Simulation summary

At the r2SCAN on HSE06 geometries level, Ru on Al's site in α-Al2O3 (space group R-3c) (charge 0, spin 1/2, about C3 symmetry, nucleus: O with 3 Al at 1.85 to 2.02 Å and 1 Ru at 2.03 Å, 2.03 Å from the atom with the most spin, mean of 3 alike) shows an e²qQ/h for ¹⁷O of 2.83 MHz and a N↑ − N↓ in the atom's Voronoi cell of 0.022 electrons.
According to HSE06 hybrid DFT, interstitial O near SiO₂ on the (0001)/(000-1) faces of 4H-SiC, model 3 (0.3 Å into the 4H-SiC from interface 1, the Si face, (0001), of 4H-SiC against SiO2, bonded to 2 Si at charge 0, bonded to 2 Si at charge -2) (remark: one site in one model; a metastable level; its depth differs with its charge; this method missed its lab check) has a -1/-2 trap level above the valence band edge of 4H-SiC of 1.35 eV, a -1/-2 charge-transition level with respect to the 4H-SiC CBM, positive below it of 1.78 eV, a -1/-2 CTL referenced to the VBM of amorphous SiO₂ of 3.96 eV and an energy from the -1/-2 transition level up to the amorphous SiO₂ CBM of 3.51 eV.
According to HSE06 hybrid DFT, a nearest-neighbor Sn_Hf–Sn_Hf pair in m-HfO₂ (charge -1, spin 1/2, about C1 symmetry, nucleus: O with 3 Hf at 2.14 to 2.19 Å and 1 Sn at 2.30 Å, 2.3 Å from the atom with the most spin) (remark: this charge is never the stable one) has a p-orbital spin population in the atom's PAW sphere of 0.066 electrons.
According to r2SCAN meta-GGA, (111) cleavage with S replacing Cu atoms at the fracture plane in cubic Cu (space group Fm3̄m) (S in the uncleaved crystal, S areal density 18.09 nm⁻², i.e. 1 per 2D primitive cell, uncharged cell, interlayer spacing 2.06 Å at the cut) (remark: estimated from the stress that remains) has an expansion perpendicular to the sheet of 0.57 Å.
According to HSE06 hybrid DFT, a nearest-neighbor N_O–N_O pair in tetragonal HfSiO₄ (space group I4₁/amd) (charge -1, spin 1/2, about C1 symmetry, nucleus: Hf with 7 O at 2.10 to 2.34 Å and 1 N at 2.19 Å, 4.74 Å from the atom with the most spin) (remark: this charge is never the stable one; the isotropic part lacks core polarization) has a smallest-magnitude principal value of the ¹⁷⁷Hf hyperfine tensor of 15.0 MHz, an intermediate-magnitude principal value of the ¹⁷⁷Hf hyperfine tensor of 15.2 MHz and a ¹⁷⁷Hf A-tensor eigenvalue of largest magnitude of 20.9 MHz.
According to r2SCAN molecular dynamics, one impact of a neutral 5 eV Cl atom on single layer of WS₂ (normal incidence, impact line 0.49 Å from a top S atom and 1.42 Å from a W atom 1.6 Å below the top, slab at 0 K) (remark: not checked against measurements; one trajectory, not a mean) has a number of ruptured substrate bonds in the final configuration of 0.00.
At the HISS level, Ga vacancy near the pseudomorphic In₀.₅Ga₀.₅As/InP(001) interface (5.2 Å into the In0.5Ga0.5As from interface 1, at a site bonded to 4 As, Fermi level at the VBM of In0.5Ga0.5As, against α-Ga) (remark: one site in one model; the defect moves or rebonds away from this site; not converged with the cell's size; a hybrid's energy for a metal is a doubtful reference; not checked against measurements) shows a ΔH_f (q = +1) of 3.01 eV.
At the LAK on r2SCAN geometries level, an O atom (bonded to 4 In; to 3 In without the defect; 3.75 Å from the defect) at interstitial H (charge -1; as a hydroxyl; nearest metals In at 2.6 Å, In at 2.6 Å, In at 2.6 Å, Ga at 2.7 Å and Zn at 2.9 Å) in amorphous In-Ga-Zn-O (In:Ga:Zn = 5:1:6) (remark: such values missed their lab check; a learned potential made the glass; it may ionize in a larger cell; metals trap two of the electrons, and in HSE06 such forms are almost never as stable as charge +1; includes a lasting rearrangement of the glass) shows a ¹⁷O NMR quadrupolar coupling parameter C_Q of 2.58 MHz.
At the r2SCAN+rVV10 level, a bilayer of SnSSe (S-Sn-Se from the bottom) on PtSe2 with its upper layer shifted 1/6 of the cell's long diagonal from AbC CaB stacking (sites lettered from the bottom, anions in capitals, strained to a common lattice, AbC AbC is at 1/3) (remark: not checked against measurements) shows a total energy relative to the AbC AbC-stacked bilayer of 60.97 meV per unit cell, a spacing of the atomic planes bounding the van der Waals gap of 3.488 Å and an electrostatic potential difference (vacuum above minus vacuum below) of 347.6 mV.
At the transition-state theory on r2SCAN+rVV10 level, an isolated Rh adatom on Mo(211) (remark: this method missed its lab check on barriers; the program warned about an electronic state; the slab's magnetism may be an artefact) shows a k_hop,2 per path, second-easiest direction (T = 25 °C) of 7.8e-16 s⁻¹, a k_hop,2 per path, second-easiest direction (T = 100 °C) of 2.4e-10 s⁻¹, a k_hop,2 per path, second-easiest direction (T = 250 °C) of 0.00041 s⁻¹ and a k_hop,2 per path, second-easiest direction (T = 400 °C) of 1.2 s⁻¹.
According to r2SCAN on HSE06 geometries, a nearest-neighbor V_Ge–Sb_Ge pair in tetragonal GeO₂ (charge -2, spin 1/2, about C1 symmetry, nucleus: Ge with 6 O at 1.87 to 1.94 Å, 3.27 Å from the atom with the most spin) has an e²qQ/h of ⁷³Ge of 16.4 MHz and a N↑ − N↓ in the atom's Voronoi cell of -0.001 electrons.
At the ωB97M-V/SMD//B3LYP-D4 level, the first intermediate (IM1) of the aqueous In(OH)₂(H₂O)-SbH₂ + HBr reaction (In–Sb cleavage, InSb cluster model) (3 further explicit waters, etchant at 1 mol/L, its parts already together, a path on which the metal first binds the new group; at this point: with the bond whole and a new group other than water on the metal) shows a Wiberg bond index of the In–Sb bond to the leaving group of 0.99, an IAO-derived charge of the indium center of 1.03 e, an IAO charge q(Sb) of the leaving atom of 0.15 e and a Wiberg bond order of the new In–Br bond of 0.72.